Simulation summary

transition-state theory on ωB97M-V//r²SCAN+rVV10 predicts that the reaction Mo(CO)6 → Mo(CO)5* + CO at a full inhibitor layer of butyltrihydroxysilane (bound by Si(nBu)(OH)3 + H* → SiC4H11O2* + H2O; 2.8 per nm²), less one molecule per cell, on amorphous SiO2 with 4.1 OH/nm² (1.45 nm² cell, gas at 10 Pa) (remark: not checked against measurements; an unconfirmed saddle; one patch of a glass that a learned potential made; the separated products may be too high; the slab has a lower form; with estimated vibrations) has a common logarithm of the net per-site reaction rate in s⁻¹ at 150 °C, competition from other reactions ignored of -6.9, a common logarithm of the net per-site reaction rate in s⁻¹ at 250 °C, competition from other reactions ignored of -5.7 and a common logarithm of the net per-site reaction rate in s⁻¹ at 350 °C, competition from other reactions ignored of -4.9.